{"compound": "orthorhombic MoAg", "space_group": "Cmmm, No. 65", "system": "under biaxial strain of +2% in the (100) plane, other dimensions fixed", "method": "MACE-MPA-0 (machine-learned potential)", "softest optical mode frequency at q = 0 (negative if unstable) [1/cm]": 70.88}
{"compound": "orthorhombic B₄N₃P", "space_group": "Pmm2, No. 25", "method": "PBE+D3(BJ)", "softest optical mode frequency at q = 0 (negative if unstable) [1/cm]": -197.6}
{"compound": "rhombohedral ordered Hg₀.₅Zn₀.₅Se₀.₅Te₀.₅", "space_group": "R3m, No. 160", "system": "(101̄0) biaxial strain, ε = -1%", "method": "PBEsol", "softest optical mode frequency at q = 0 (negative if unstable) [1/cm]": 22.08}
{"compound": "tetragonal MoVN₂", "space_group": "P4/mmm, No. 123", "method": "PET-OMAD-S (machine-learned potential)", "softest optical mode frequency at q = 0 (negative if unstable) [1/cm]": -358.9}
{"compound": "tetragonal HfSiS", "space_group": "P4/nmm, No. 129", "system": "(001) biaxial strain, ε = +2%", "method": "PBE", "softest optical mode frequency at q = 0 (negative if unstable) [1/cm]": 90.50}
{"compound": "RuNiCl₆", "system": "ultrathin sheet, biaxial strain ε∥ = -1%", "method": "MACE-MPA-0 (machine-learned potential)", "softest optical mode frequency at q = 0 (negative if unstable) [1/cm]": 102.1}
{"compound": "InF3", "space_group": "R-3c", "system": "at 5 GPa", "method": "PET-MAD-S 1.6 (machine-learned potential)", "softest optical mode frequency at q = 0 (negative if unstable) [1/cm]": 85.27}
{"compound": "cubic SiTi", "space_group": "Fm3̄m, No. 225", "system": "under biaxial strain of -1.5% in the (001) plane, other dimensions fixed", "method": "PBE", "softest optical mode frequency at q = 0 (negative if unstable) [1/cm]": 394.9}
{"compound": "alpha-Hg₃S₂Cl₂", "method": "r2SCAN", "softest optical mode frequency at q = 0 (negative if unstable) [1/cm]": 26.13}
{"compound": "rock-salt ScN", "space_group": "Fm-3m", "system": "+1.5% biaxial strain in the (001) plane", "method": "PBEsol", "softest optical mode frequency at q = 0 (negative if unstable) [1/cm]": 255.0}
{"compound": "monoclinic CaZrTa₂O₈", "space_group": "C2, No. 5", "method": "MACE-MPA-0 (machine-learned potential)", "softest optical mode frequency at q = 0 (negative if unstable) [1/cm]": 96.12}
{"compound": "NiAs-type NbS", "system": "(0001) biaxial strain, ε = +3%", "method": "PBEsol", "softest optical mode frequency at q = 0 (negative if unstable) [1/cm]": 153.9}
{"compound": "trigonal ordered Ge₀.₆₂₅Si₀.₃₇₅", "space_group": "P3m1, No. 156", "system": "under biaxial strain of +1.5% in the (0001) plane, other dimensions fixed", "method": "Tersoff (force field)", "softest optical mode frequency at q = 0 (negative if unstable) [1/cm]": 77.75}
{"compound": "WS₂", "system": "ultrathin sheet, uniaxial Δa/a0 = -0.5%, with a the shortest lattice vector", "method": "PBE", "softest optical mode frequency at q = 0 (negative if unstable) [1/cm]": 282.1}
{"compound": "tetragonal Be₄CdS₅", "space_group": "I4̄m2, No. 119", "method": "SevenNet-0 (machine-learned potential)", "softest optical mode frequency at q = 0 (negative if unstable) [1/cm]": 55.29}
{"compound": "willemite-II Si₃N₄", "observed": "Si3N4 (amorphous): electronic permittivity 3.8", "method": "PBEsol", "softest optical mode frequency at q = 0 (negative if unstable) [1/cm]": 272.6, "average electronic part of the relative permittivity": 4.743}
{"compound": "C", "system": "sheet, -1.6% biaxial strain in its plane", "method": "SCC-DFTB+LJ (tight binding)", "softest optical mode frequency at q = 0 (negative if unstable) [1/cm]": 763.1}
{"compound": "Li2VNbO6", "space_group": "P4/m", "method": "SevenNet-l3i5 (machine-learned potential)", "softest optical mode frequency at q = 0 (negative if unstable) [1/cm]": -424.4}
{"compound": "tetragonal PbTiO₃", "system": "uniaxial [001] strain of -0.8%", "method": "PET-OMat-S (machine-learned potential)", "softest optical mode frequency at q = 0 (negative if unstable) [1/cm]": 94.10}
{"compound": "cubic Na₆CdI₈", "space_group": "Fm3̄m, No. 225", "method": "PBE+D3", "softest optical mode frequency at q = 0 (negative if unstable) [1/cm]": 44.50}
{"compound": "monoclinic ordered Cd₀.₈Hg₀.₂Se", "space_group": "Cm, No. 8", "method": "Stillinger-Weber (force field)", "softest optical mode frequency at q = 0 (negative if unstable) [1/cm]": 59.86}
{"compound": "rhombohedral ordered InSe₀.₅S₀.₅", "space_group": "R3m, No. 160", "system": "(0001) biaxial strain, ε = -0.75%", "method": "PET-OMAD-S+D3(BJ) (machine-learned potential)", "softest optical mode frequency at q = 0 (negative if unstable) [1/cm]": 24.96}
{"compound": "trigonal Al₃P₂As", "space_group": "P3m1, No. 156", "method": "PBEsol", "softest optical mode frequency at q = 0 (negative if unstable) [1/cm]": 74.25, "average electronic part of the relative permittivity": 8.708, "direction-averaged n(0)": 2.951, "birefringence Δn (ne − no)": -0.002}
{"compound": "orthorhombic Ni₂GeTi", "space_group": "Pmmn, No. 59", "method": "MACE-MPA-0 (machine-learned potential)", "softest optical mode frequency at q = 0 (negative if unstable) [1/cm]": 101.8}
{"compound": "tetragonal ordered PbSe₀.₅Te₀.₅", "space_group": "P4mm, No. 99", "system": "uniaxial [001] strain of +1%, laterally clamped", "method": "LDA", "softest optical mode frequency at q = 0 (negative if unstable) [1/cm]": -26.96}
{"compound": "rhombohedral ordered In₀.₄Ga₀.₆Sb", "space_group": "R3m, No. 160", "method": "MACE-MPA-0 (machine-learned potential)", "softest optical mode frequency at q = 0 (negative if unstable) [1/cm]": 28.58}
{"compound": "AlZrCN", "space_group": "P4/mmm", "system": "+1.5% biaxial strain in the (001) plane", "method": "PET-OMAD-S (machine-learned potential)", "softest optical mode frequency at q = 0 (negative if unstable) [1/cm]": 135.1}
{"compound": "trigonal In₂GaPAs₂", "space_group": "P3m1, No. 156", "system": "uniaxial [0001] strain of +2%", "method": "PBEsol", "softest optical mode frequency at q = 0 (negative if unstable) [1/cm]": 45.88}
{"compound": "Ba2FeSnO6", "space_group": "Cmmm", "method": "PET-OMat-S (machine-learned potential)", "remark": "doubtful", "softest optical mode frequency at q = 0 (negative if unstable) [1/cm]": 94.21}
{"compound": "cubic Cs₂HgS", "space_group": "Fm3̄m, No. 225", "method": "PET-OMAD-S+D3(BJ) (machine-learned potential)", "softest optical mode frequency at q = 0 (negative if unstable) [1/cm]": 54.36}
{"compound": "trigonal SnSi₅C₆", "space_group": "P3m1, No. 156", "system": "pressurized to 3 GPa", "method": "PBEsol", "softest optical mode frequency at q = 0 (negative if unstable) [1/cm]": 89.28}
{"compound": "rhombohedral ordered Mg₀.₅Zn₀.₅O", "space_group": "R3̄m, No. 166", "method": "PBEsol", "softest optical mode frequency at q = 0 (negative if unstable) [1/cm]": 164.7, "average electronic part of the relative permittivity": 4.030}